formula, symmetry, case, theory, vacuum work function [eV]
Mn₂Pt₅Zn, Pbam, "(100) facet, 10.9 Å slab", r²SCAN, 4.58
Co2Pt2Cu3, C2/m, "(100) surface, 10.2 Å film", HISS, 4.92